First-principles data

rev-vdW-DF2//r²SCAN+rVV10 predicts that W(CO)6 adsorbed on a full inhibitor layer of (dimethylamino)trimethylsilane (bound by SiMe3(NMe2) + H* → SiC3H9* + C2H7N; 2.8 per nm²), less one molecule per cell, on a-SiO2 with a surface OH coverage of 4.1 per nm² (1.45 nm² cell) (remark: not checked against measurements; one patch of a glass that a learned potential made; the slab has a lower form) has a molecular adsorption energy, E(surface + molecule) − E(surface) − E(molecule) of -0.51 eV.
transition-state theory on rev-vdW-DF2//r²SCAN+rVV10 gives the reaction H* + H* → H2(g) (recombinative desorption) at the two atoms of one dimer (Si-H and Si-H) on otherwise clean Si(001)-2×1 under +3.0% in-plane strain (2.51 nm² cell) (remark: r2SCAN+rVV10 missed its lab check on barriers) a log10 of the rate constant in s⁻¹ at 400 °C of -3.4, a log10 of the rate constant in s⁻¹ at 600 °C of 0.5, a log10 of the rate constant in s⁻¹ at 800 °C of 2.9 and a log10 of the rate constant in s⁻¹ at 1000 °C of 4.6.
DFT-r2SCAN gives an In atom (bonded to 6 O at 2.12 to 2.36 Å) in amorphous mixed oxide of indium, gallium and zinc in the atomic proportions 3:1:1 (defect-free, quenched sample 3) (remark: such values missed their lab check, which had only other elements; a learned potential made the glass) a QCC C_Q for In-115 of -211 MHz and an asymmetry parameter η of the electric field gradient tensor of 0.19.
one-shot HSE06 on r²SCAN+rVV10 orbitals and geometries gives a free-standing (110) film of 5 cation layers cut from polar orthorhombic (Pmn21) HfO2 (indexed on a 3.4 × 5.1 × 3.8 Å cell, with 4 H2O taken up on each face per 47 Å² cell) (remark: not checked against measurements) a ΔE vs. bulk m-phase (P21/c) and free H2O at 0 K of 58.1 meV per cation and an E_rel of the parent crystal (reference: bulk monoclinic P21/c) of 136.2 meV per cation.
r²SCAN+rVV10 gives amorphous-phase Al2O3, θ(F) = 7.2 nm⁻² (1.11 nm² cell) (remark: one patch of a glass that a learned potential made; the surface is metastable, as it has a lower form) a slab VBM vs. vacuum of -8.27 eV and a conduction band minimum of the slab relative to vacuum of -3.63 eV.
DFT-r2SCAN predicts that a substitutional N dopant in cubic diamond (carbon) (charge -1) has a distance between N and its 3 nearest C neighbours of 1.44 angstrom, a radial force constant kr between N and each of its 3 nearest C neighbours of 18.6 eV/Å², a d(N–C) for the 4th nearest C atom of 2.19 angstrom and a N–C stretching force constant for the 4th nearest C atom of 10.7 eV/Å².
HSE06 on r²SCAN geometries predicts that an In atom (bonded to 6 O; 2.72 Å from the defect) at an O vacancy (charge +2; the missing O was bonded to 4 In; nearest metals In at 2.1 Å, In at 2.3 Å, In at 2.6 Å, In at 2.7 Å and Zn at 3.0 Å) in amorphous In-Zn oxide (In:Zn = 1:1) (remark: such values missed their lab check, which had only other elements; a learned potential made the glass; includes a lasting rearrangement of the glass) has a QCC C_Q for In-115 of 208 MHz.
ωB97M-V//r²SCAN+rVV10 predicts that the reaction Ga(acac)2* + F* + Sn(acac)2(g) → Ga(acac)3* + SnF(acac)(g) at a top Ga atom (originally bonded to 5 F) on GaF3(01-12) at its fivefold site (2.01 nm² cell) (remark: not checked against measurements; a state may be metastable) has a ΔE of ligand uptake of 0.83 eV.
r²SCAN+rVV10 predicts that atomic N adsorbed on hydroxylated β-Ga2O3(010), with 5.8 terminal OH and 5.8 bridging OH per nm² (coverage 0.73 per nm²) (remark: at best metastable, as a reacted form is lower in r2SCAN+rVV10; a bond of the surface opens) has a q_ads (Bader, net) of -0.54 e, an adsorbate-induced shift of the vacuum level of 0.10 eV and an absolute net spin population of the adsorbate from Hirshfeld analysis of 0.60 μ_B.
transition-state theory on optB88-vdW//r²SCAN+rVV10 (no better than guessing on published processes) predicts that the initial uptake of trichloro(cyclopentadienyl)hafnium after the inhibitor bis(dimethylamino)dimethylsilane (100 Pa; a full layer wherever it stays) on bare W(110) versus amorphous Si3N4 with 4.3 NH2 and 4.3 NH per nm² (precursor at 10 Pa) (remark: r2SCAN+rVV10 missed its lab check on sticking probabilities; first steps on ideal surfaces, not a film's selectivity; one patch of a glass that a learned potential made; the limits are for a further step that takes 1 s or no time; the slab has a lower form; this approach missed its lab check on selectivity; uptake on W(110) may be too high) has a lower bound on the base-10 logarithm of the uptake rate on W(110) relative to Si3N4 at 150 °C of -16.3 and an upper limit of log10(R_W(110)/R_Si3N4) for uptake at 150 °C of -15.1.
DFT-HSE06 gives an O vacancy in an W(110)–m-HfO2(010)–W(110) sandwich containing 5.6 surplus O atoms per nm² (9.1 Å from the electrode's outer plane at interface 2, in the monoclinic HfO2, at a site bonded to 3 Hf, 9.4×10¹³ per cm²) (remark: one site in one model; not checked against measurements) a ΔEf at the gate-electrode Fermi level, O2 molecules as reference of 6.50 eV, a scavenging energy for moving this site's O to an interstitial site inside the electrode (negative = favourable) of 7.05 eV and an energy to move O from this site to the nearer interface (negative if favorable) of 2.84 eV.
HSE06 on r²SCAN geometries predicts that an In atom (bonded to 4 O and 1 H; to 5 O without the defect; 2.13 Å from the defect) at an O vacancy holding two H (charge +2; as one H on metal and a hydroxyl; the missing O was bonded to 2 In and 2 Zn; nearest metals In at 1.9 Å, In at 2.1 Å, Zn at 2.4 Å, Zn at 3.1 Å and Ga at 3.6 Å) in amorphous InGaZnO4 of low density (5.53 g/cm³) (remark: such values missed their lab check, which had only other elements; a learned potential made the glass) has a QCC C_Q for In-115 of -226 MHz.
ωB97M-V//ωB97X-D3(BJ) predicts that gaseous Nb(NtBu)(NEt2) (name: (tert-butylimido)(diethylamido)niobium) (remark: not checked against measurements; a ground state's spin is unsure) has an ionisation energy (vertical) of 6.12 eV and an adiabatic ionization energy (AIE) including structural rearrangement of the cation of 5.33 eV.
ωB97M-V//ωB97X-D3(BJ) gives gaseous InBr (name: indium monobromide) an In(5p) character of the attached electron's orbital at the anion's equilibrium geometry of 93 % and an rms radius of the anion orbital holding the extra electron after geometry relaxation of 2.7 angstrom.
harmonic transition-state theory on rev-vdW-DF2 predicts that the surface dissociation step N2(ad) → 2 N(ad) on ruthenium(0001) (remark: this method missed its lab check on barriers) has a decadic logarithm of the forward rate coefficient in s⁻¹ at 200 °C of -2.2, a decadic logarithm of the forward rate coefficient in s⁻¹ at 300 °C of 0.3, a decadic logarithm of the forward rate coefficient in s⁻¹ at 400 °C of 2.0, a log10 of the reverse rate coefficient in s⁻¹ per surface site at 300 °C, for unit coverages of the reacting species of -13.3 and a log10 γ at 300 °C, γ = reaction probability per gas-surface collision of -9.0.
harmonic transition-state theory on rev-vdW-DF2 gives Nb(CH3)Cl2* → Nb(CH3)Cl* + Cl* on the Si-terminated NbSi2(10-12) surface (remark: this method missed its lab check on barriers) a log10 of the reverse rate coefficient in s⁻¹ per surface site at 300 °C, for unit coverages of the reacting species of 8.1.
DFT (LDA) predicts that tetragonal (P42/nmc) Hf0.5Zr0.5O2 with Ba on 3.12% of the cation sites and compensating vacancies on 1.56% of the O sites (clamped to the polar phase's (111) plane at -2% biaxial strain, in its own lowest orientation, one quasi-random Zr16Hf15BaO63 cell) (remark: not checked against measurements; the tetragonal cell is distorted, and is tetragonal only on average) has a shortest lattice parameter of the pseudocubic cell of 5.050 angstrom, a length of the middle pseudocubic axis of 5.069 angstrom and a longest edge of the pseudocubic cell of 5.092 angstrom.
DFT-r2SCAN gives an O atom (bonded to 2 Ga and 1 Zn; 2.86 Å from the defect) at interstitial H (charge +1; as a hydroxyl; nearest metals Ga at 2.5 Å, In at 2.6 Å, Zn at 2.7 Å, Ga at 2.9 Å and Ga at 3.3 Å) in amorphous In-Ga-Zn oxide (In:Ga:Zn = 1:3:2) (remark: such values missed their lab check; a learned potential made the glass) a ¹⁷O quadrupolar coupling constant C_Q of 5.98 MHz and an asymmetry parameter η of the electric field gradient tensor of 0.30.
PW6B95-D3(BJ)//ωB97X-D3(BJ) gives the gas-phase ligand exchange WO2Cl2 + Zn(C2H5)2 → WO2(C2H5)Cl + Zn(C2H5)Cl (remark: not checked against measurements) a reaction enthalpy ΔHr (298 K) of -53.8 kJ mol⁻¹.
rev-vdW-DF2//r²SCAN+rVV10 gives the etch step (*N)2(*NH)Si(NH2) + HF(g) → (*N)(*NH)SiF(NH2) + *NH (HF breaking the Si-N back bond (to *N), with a neighbouring group of the surface as the proton's relay) on beta-Si3N4 (0001) surface bearing 6.0 NH2 and 6.0 NH per nm² (1.50 nm² cell) (remark: not checked against measurements) an initial-state adsorption energy E_ads (negative values indicate binding) of -0.71 eV.
DFT (LDA) predicts that Mn-doped tetragonal (P42/nmc) HfO2 with Mn on 3.12% of cation sites and compensating vacancies on 1.56% of O sites (stress-free, one quasi-random Hf31MnO63 cell) (remark: not checked against measurements; the cell is held, and may deform if free) has an average high-frequency dielectric constant ε∞ of 5.23.
r²SCAN + Landauer transport predicts that the Σ19 (331)[1-10] symmetric tilt grain boundary in fcc Al (remark: this method missed its lab check) has an ASR (area-specific resistance) of 0.375 fΩ m², a ⟨R⟩, average electron reflection probability of 34.0 % and a Landauer conductance per unit area of 0.9086 ×10¹⁵ S/m².
DFT-HSE06 predicts that interstitial H atom in the vicinity of the a-HfO2/a-Al2O3 interface (2.3 Å into the amorphous HfO2 from interface 2, bonded to 1 O at charge +1, bonded to 2 Hf at charge -1) (remark: one site in one model; a metastable level; the H stays a proton, with its electrons on the stack's own atoms; this method missed its lab check) has a +1/0 trap level above the valence band edge of amorphous HfO2 of 5.07 eV, a (+1/0) charge transition level below the CBM of amorphous HfO2 of 0.49 eV, a +1/0 trap level above the valence band edge of amorphous Al2O3 of 4.81 eV and a (+1/0) charge transition level below the CBM of amorphous Al2O3 of 0.62 eV.
CCSD(T)//ωB97X-D3(BJ) predicts that the AlI⁺ + Cl + 2e⁻ channel in electron ionization of gaseous AlClI (remark: not checked against measurements) has a thermodynamic threshold (T = 0 K) of 11.77 eV.
RPBE gives substitutional Ta on Co sites at the Σ11 (113)[1-10] symmetric tilt grain boundary of fluorite-type CoSi2 (one solute atom per 0.94 nm²) (remark: not checked against measurements; the fracture surfaces are metastable) a change in Griffith work of interfacial separation per solute atom (Rice-Wang, negative if embrittling), solute kept at the site where cleavage finds it of 0.54 eV.
DFT-r2SCAN predicts that the Σ11 (77-1)/(-5-57)[1-10] asymmetric tilt grain boundary in rock-salt TiN (remark: not checked against measurements) has a Griffith work of fracture to the crystal's plain, relaxed surfaces of 3.84 J m-2 and an energy per unit area to cleave the defect-free crystal along the boundary planes of 6.29 J m-2.
ωB97M-V/SMD//B3LYP-D4 predicts that NH3-induced splitting of Si(OSiH3)2(OH)-OSiH3 (SiO2 model cluster) at its Si–O bond under aqueous conditions (3 further explicit waters, etchant at 1 mol/L, associative path) (remark: this method missed its lab check) has an electronic energy of the entrance-channel complex relative to the separated-reactant asymptote of -54.1 kJ mol⁻¹, an Eel(TS1, Si-N formation) − Eel(separated reactants) of -14.6 kJ mol⁻¹, an electronic energy of formation of the first intermediate (adduct) from the isolated reactants of -42.2 kJ mol⁻¹, an electronic energy at the second saddle point (forming Si···O bond) with the separated reactants taken as zero of -7.6 kJ mol⁻¹, a ΔEel(separated reactants → adduct IM2) of -16.8 kJ mol⁻¹ and a ΔE(TS3) vs. separated reactants (2 H transfers) of 24.2 kJ mol⁻¹.
DFT-HSE06 gives interstitial O atom in the vicinity of the a-HfO2/a-In3GaZn2O8 interface (1.8 Å into the amorphous In3GaZn2O8 from interface 1, bonded to 1 Hf + 1 O at charge +2, bonded to 1 Hf + 2 Zn at charge -2) (remark: one site in one model; its depth differs with its charge) a total spin magnetization in charge state +2 of 2 μ_B, a length of the shortest bond formed by the O atom, with O, in the +2 charge state of 1.189 angstrom, an IAO partial charge on O (charge state +2) of 0.06 e and a largest atomic Hirshfeld spin population, on O, charge state +2 of 0.90 μ_B.
DFT-r2SCAN gives an O atom (bonded to 2 Ga and 1 Zn; 3.44 Å from the defect) at interstitial H (charge +1; as a hydroxyl; nearest metals Ga at 2.4 Å, Ga at 2.4 Å, Ga at 2.9 Å, Ga at 3.1 Å and Ga at 3.7 Å) in amorphous Ga-Zn oxide (Ga:Zn = 1:1) (remark: not checked against measurements; a learned potential made the glass; without the cell's charged background, about 0.2 eV higher per unit of positive charge; with the core hole its sign may differ) an O 1s XPS binding energy shift (initial-state approximation) referenced to the mean of all O sites in the defect-free film of -0.12 eV and an initial-state O 1s core-level binding energy shift relative to the same atom in the defect-free structure of 0.05 eV.
PBE0-D3(BJ) gives gaseous Pb(OEt)4 a permanent dipole moment of 1.08 D, a highest occupied molecular orbital eigenvalue, ε_HOMO of -7.58 eV, a calculated frontier orbital energy gap of 4.83 eV, a ZPVE of 731.3 kJ mol⁻¹, a S°_298 of 619 J/(mol K) and a wavenumber of the strongest IR-active mode in the harmonic approximation of 1095 1/cm.
harmonic transition-state theory on RPBE//rev-vdW-DF2 predicts that the reaction Rh(acac)3* → Rh(CH3C(O)CHC(CH2)O)(acac)2* + H* on Rh(111) precovered with 2.5 CH3 per nm² (1.57 nm² cell, acac: acetylacetonate) (remark: the search may have missed a lower arrangement of the layer; may be too fast, as any rise to the separated fragments isn't counted; the reactant is unbound in this method, so this means little) has a decadic logarithm of the forward rate coefficient in s⁻¹ at 200 °C of 12.9, a decadic logarithm of the forward rate coefficient in s⁻¹ at 300 °C of 13.1 and a decadic logarithm of the forward rate coefficient in s⁻¹ at 400 °C of 13.1.
binary-encounter-Bethe (BEB) theory on Hartree-Fock orbitals with an ωB97M-V threshold gives gaseous Ga(OiPr) (name: isopropoxogallium) (remark: not checked against measurements) a kiz (Maxwellian, Te = 2 eV) of 3.3e-16 m³/s, a kiz (Maxwellian, Te = 3 eV) of 2.5e-15 m³/s, a kiz (Maxwellian, Te = 5 eV) of 1.6e-14 m³/s and a kiz (Maxwellian, Te = 10 eV) of 8.3e-14 m³/s.